Calculations on an In atom (bonded to 5 O; 3.07 Å from the defect) at an O vacancy holding one H (charge -1; as H on metal; the missing O was bonded to 3 In and 1 Ga; nearest metals Ga at 2.0 Å, In at 2.2 Å, In at 2.3 Å, In at 2.7 Å and In at 3.0 Å) in reduced-density amorphous InGaZnO₄ (ρ = 5.53 g cm⁻³) with LAK on r2SCAN geometries (remark: such values missed their lab check, which had only other elements; a learned potential made the glass; metals trap two of the electrons, and in HSE06 such forms are almost never as stable as charge +1) yield a quadrupole coupling C_Q of ¹¹⁵In of -292 MHz.
With r²SCAN, we obtain for an In atom (neighbours O at 2.04, 2.12, 2.23, 2.25 and 2.46 Å; H at 1.96 Å; nearest metal Ga at 3.00 Å; 1.96 Å from the defect) at interstitial H (charge -1; as H on metal; nearest metals In at 2.0 Å, In at 2.0 Å, In at 2.8 Å, In at 2.9 Å and In at 3.0 Å) in amorphous indium gallium zinc oxide with an atomic ratio of In:Ga:Zn = 3:1:1 (remark: such values missed their lab check, which had only other elements; a learned potential made the glass; usually not the lowest form at this charge; includes a lasting rearrangement of the glass; the sign means little, as η is near 1) a quadrupole coupling C_Q of ¹¹⁵In of -280 MHz and a field-gradient asymmetry η of 0.98.
With HSE06 on r2SCAN geometries, we obtain for an In atom (bonded to 6 O; 2.73 Å from the defect) at an O vacancy holding two H (charge +2; as one H on metal and a hydroxyl; the missing O was bonded to 2 In, 1 Ga and 1 Zn; nearest metals In at 2.0 Å, In at 2.2 Å, Ga at 2.2 Å, Zn at 2.9 Å and Ga at 3.4 Å) in amorphous In-Ga-Zn oxide (In:Ga:Zn = 3:1:2) (remark: such values missed their lab check, which had only other elements; a learned potential made the glass) a quadrupole coupling C_Q of ¹¹⁵In of -175 MHz.
Calculations on an In atom (bonded to 5 O at 2.10 to 2.17 Å) in a-InGaO (In:Ga = 3:1) (defect-free, quenched sample 4) with r2SCAN with semicore states (remark: such values missed their lab check, which had only other elements; a learned potential made the glass) yield a quadrupole coupling C_Q of ¹¹⁵In of 212 MHz.